DFT results

Task: estimate the r2SCAN+rVV10//rev-vdW-DF2 result for adsorbed Ni(CO) on the Ni-terminated (100) surface of δ-Ni2Si (axis convention b < a < c) (remark: the same calculation in rev-vdW-DF2 missed its lab check).
Answer: ΔE_form (ref. Ni(s), CH4(g), H2O(g), H2(g)) 1.20 eV

Q: What does B2GP-PLYP-D3(BJ)//ωB97X-D3(BJ) give for the process RuS3(g) + e⁻ → RuS2⁺(g, rearranged) + S(g) + 2e⁻ (remark: not checked against measurements; the double hybrid and the other functionals disagree)?
A: The 0 K thermochemical limit for the reaction is 13.16 eV.

Q: What does r2SCAN meta-GGA give for a H interstitial defect adjacent to O-site C (H_i–C_O) in monoclinic hafnia (No. 14) (on the O site with 3 Hf neighbours at a mean 2.08 Å, net spin 0 μB at charge +1 and 1 μB at charge 0) (remark: it has rearranged away from the named sites; one charge is never the lowest (negative U); this method missed its lab check)?
A: The trap level E_t − E_v (+/0) is 2.17 eV and the donor ionization energy (+/0) is 2.42 eV.

Q: What does LAK on r2SCAN geometries give for an O atom (bonded to 2 In and 2 Zn at 1.94 to 2.42 Å) in amorphous phase of In-Ga-Zn-O with 3:1:2 cation stoichiometry (defect-free, quenched sample 2) (remark: such values missed their lab check; a learned potential made the glass)?
A: The ¹⁷O quadrupole coupling C_Q (eQV_zz/h) is -2.56 MHz.

Task: estimate the ωB97M(2) with measured sublimation enthalpies and rev-vdW-DF2's formation energy of the solid result for the reaction MoO2Cl2(g) + 3 SiH3CH3(g) → MoSi2(s) + SiCl2(g) + 2 CO(g) + 15/2 H2(g) + CH3(g) (remark: the same calculation in ωB97M-V missed its lab check).
Answer: enthalpy change of the reaction at 298 K 4.10 eV

Task: estimate the PW6B95-D3(BJ)//ωB97X-D3(BJ) result for the gas-phase protolysis Al(C2H5)3 + N2H4 → Al(NH2NH)(C2H5)2 + C2H6 (remark: the same calculation in ωB97M-V missed its lab check on activation energies).
Answer: activation enthalpy at 298 K relative to the separated reactants on the singlet surface 10.2 kJ/mol

Q: What does CCSD(T)//ωB97X-D3(BJ) give for the gas-phase dissociative electron attachment e⁻ + BCl(OiPr) → BCl + OiPr⁻ (remark: not checked against measurements)?
A: The 0 K thermochemical limit for the reaction is 2.30 eV.

Q: What does r2SCAN meta-GGA give for a Zn atom (bonded to 4 O; 3.83 Å from the defect) at interstitial H (charge -1; as a hydroxyl; nearest metals Ga at 2.4 Å, Zn at 2.5 Å, In at 3.1 Å, Ga at 3.4 Å and Zn at 3.6 Å) in amorphous InGaZnO4 with a low mass density of 5.53 g cm⁻³ (remark: not checked against measurements; a learned potential made the glass; metals trap two of the electrons, and in HSE06 such forms are almost never as stable as charge +1; includes a lasting rearrangement of the glass; without the cell's charged background, about 0.2 eV higher per unit of positive charge; with the core hole its sign may differ)?
A: The Zn 1s BE shift (initial state only) vs. mean Zn BE of the defect-free film is -0.19 eV and the ΔE_B(Zn 1s, initial state) with respect to the same site in the defect-free cell is -0.11 eV.

Q: What does r2SCAN+rVV10 give for monoclinic (P21/c) ZrO2 with Y on 6.25% and Sc on 6.25% of cation sites and compensating vacancies on 3.12% of O sites (stress-free, one quasi-random Zr28Y2Sc2O62 cell)?
A: The effective coordination number of Y is 6.7, the d_mean(Y), bond length is 2.273 angstrom, the effective coordination number of Zr is 6.6, the d_mean(Zr), bond length is 2.137 angstrom, the effective coordination number of Sc is 5.8 and the d_mean(Sc), bond length is 2.110 angstrom.

Q: What does harmonic transition-state theory on rev-vdW-DF2 give for the surface reaction CH(a) → C(a) + H(a) on the Rh(211) facet (remark: this method missed its lab check on barriers)?
A: The lg(k_fwd/s⁻¹) at 200 °C is 6.8, the lg(k_fwd/s⁻¹) at 300 °C is 7.9, the lg(k_fwd/s⁻¹) at 400 °C is 8.7 and the log10 of the backward rate constant in site⁻¹ s⁻¹ at 300 °C and unit coverages is 5.6.

Q: What does r2SCAN-D4//ωB97X-D3(BJ) give for the gas-phase dissociation Ir(CO)(CNMe) → Ir(CO) + CNMe (CNMe: methyl isocyanide) (remark: not checked against measurements)?
A: The bond dissociation energy (BDE) at 0 K is 2.51 eV.

Q: What does LAK on r2SCAN geometries give for an O atom (neighbours In at 2.03 Å (which has 6 O), In at 2.04 Å (6 O), In at 2.05 Å (6 O); 3.25 Å from the defect) at interstitial H (charge -1; as H on metal; nearest metals In at 1.8 Å, In at 2.1 Å, Ga at 2.9 Å, In at 3.6 Å and In at 3.7 Å) in amorphous phase of In-Ga-Zn-O with 10:1:1 cation stoichiometry (remark: such values missed their lab check; a learned potential made the glass; usually not the lowest form at this charge)?
A: The ¹⁷O quadrupole coupling C_Q (eQV_zz/h) is 3.34 MHz and the quadrupolar asymmetry is 0.82.

Q: What does ωB97M-V//ωB97X-D3(BJ) give for gas-phase H2O activation by Ru(dmbd)(CO)2 to form the oxidative addition product RuH(dmbd)(OH)(CO)2 (dmbd: 2,3-dimethylbutadiene)?
A: The κ_Eck at 100 °C for the highest-lying TS is 2.3, the κ_Eck at 200 °C for the highest-lying TS is 1.6, the κ_Eck at 300 °C for the highest-lying TS is 1.4 and the κ_Eck at 400 °C for the highest-lying TS is 1.3.

Q: What does r2SCAN+rVV10 give for polar orthorhombic (Pca21) Hf0.5Zr0.5O2 with Si on 9.38% of the cation sites (stress-free, one quasi-random Zr15Hf14Si3O64 cell, single domain, axis 1 the long one and 3 along the polarization as counted from fluorite) (remark: functionals disagree widely)?
A: The e33^clamped-ion is 0.50 C m⁻² and the e33 − e33^(0), with e33^(0) the clamped-ion term is -3.82 C m⁻².

Task: estimate the LAK on r2SCAN geometries result for 3C-SiC:Te (F-43m, [Te] = 1.8×10²¹ cm⁻³, 3.7% of C sites) (periodic array of neutral dopants, at the undoped r2SCAN lattice, no spin-orbit coupling) (remark: not checked against measurements).
Answer: calculated undoped band-gap energy E_g0 2.132 eV

Q: What does DFT (PBEsol) give for a single H adatom on clean Si(100)-p(2×2) with buckled dimers (remark: the same calculation in r2SCAN+rVV10 missed its lab check on barriers; the search for paths was incomplete)?
A: The E_d (hopping, easiest direction) is 1.573 eV and the surface migration energy by the hopping mechanism, second easiest direction is 1.791 eV.